First-principles data

According to r²SCAN, Y4BiP3S4 (I-42m) (remark: doubtful: the cell and its end members may not have kept one structure) has a mixing energy relative to YBiS and YPS in the P4/nmm structure of 4.544 meV/atom.

According to LDA, Y2BiPS2 (No. 115) (remark: doubtful: it includes the strain energy of another functional's geometry) has a mixing energy relative to YBiS and YPS in the P4/nmm structure of -32.53 meV/atom.